Simulation summary

[rVV10] ordered LaPtI0.5Br0.5 in C2/m: compression modulus = 32 GPa
[Stillinger-Weber (force field)] ordered Cd0.5Hg0.5Se0.75Te0.25 in P3m1: compression modulus = 49 GPa
[SevenNet-l3i5 (machine-learned potential)] Ca4MgSe5 in R-3m: compression modulus = 51 GPa
[PBEsol] Cs2 I4 In1 Na1 in P2/m: compression modulus = 13 GPa
[rev-vdW-DF2] Pd1 Sb1 Sr1 in P-6m2: compression modulus = 55 GPa
[PBEsol] Cd1 Cu2 Ge1 S2 Se2 in Fmm2: compression modulus = 73 GPa
[SevenNet-0 (machine-learned potential)] Al5P2As3 in C2: compression modulus = 81 GPa
[PBEsol] Ag1 Cu1 Hg1 Se4 Si1 in I-4: compression modulus = 64 GPa
[PBEsol] ordered Al0.25Sc0.25In0.5N in Cmmm: compression modulus = 202 GPa
[PBEsol] ordered In0.25Ga0.75P0.75Sb0.25 in R3m: compression modulus = 63 GPa
[PBEsol] La1 Pd1 Sb1 in F-43m: compression modulus = 88 GPa
[PBEsol] Au2 Cu1 Zn1 in I-4m2: compression modulus = 157 GPa
[SOGGA] NaCa2BiO in P4/mmm: compression modulus = 54 GPa
[PBEsol] Ag1 Al1 Co1 Ni1 in Pmm2: compression modulus = 159 GPa
[SevenNet-0 (machine-learned potential)] Ti2NiB2 in P4/mbm: compression modulus = 233 GPa
[HSE06] P2 Sc3 Se1 in Immm: compression modulus = 100 GPa
[r2SCAN] Al5 Ga1 Sb6 in C222: compression modulus = 56 GPa
[SevenNet-0 (machine-learned potential)] ordered CrTe1.5Se0.5 in P2_1: compression modulus = 38 GPa
[PET-MAD-S 1.6 (machine-learned potential)] Al6 As5 Sb1 in Cm: compression modulus = 64 GPa
[LDA] zinc-blende CdTe in F-43m: compression modulus = 46 GPa; vs expt.: bulk modulus = 42.4 GPa (zincblende)
[PBEsol] Be3 Cd1 Te7 Zn3 in R3m: compression modulus = 52 GPa
[PBEsol] Al2 O7 Si2 in C2/m: compression modulus = 200 GPa
[PBEsol] B8 Ca1 Nb2 Zr1 in Immm: compression modulus = 238 GPa
[rVV10] Cl1 S1 V1 in C2/m: compression modulus = 39 GPa